Simulation summary

1. underdense amorphous InGaZnO4 of density 4.75 g/cm³, In atom (bonded to 5 O; 3.90 Å from the defect) at an O vacancy (charge +2; the missing O was bonded to 2 In and 1 Zn; nearest metals In at 2.5 Å, Zn at 2.6 Å, In at 2.7 Å, Ga at 3.3 Å and Ga at 3.6 Å): r2SCAN meta-GGA (remark: not checked against measurements; a learned potential made the glass; the structure isn't a minimum in HSE06; includes a lasting rearrangement of the glass; without the cell's charged background, about 0.2 eV higher per unit of positive charge; with the core hole its sign may differ) ΔEB(In 1s, initial state) with respect to the pristine-film In average 0.13 eV, defect-induced initial-state shift in the In 1s binding energy of the same atom 0.16 eV